Computed values

hexagonal ZrAgAl in P-62m, No. 189 was studied in HSE06 hybrid DFT (remark: doubtful: it includes the strain energy of another functional's geometry), where its E_form equals -0.26 eV/atom.

tetragonal LaMnTiGe2 in I-4m2, No. 119 was studied in DFT (PBEsol), where its E_form equals -0.61 eV/atom.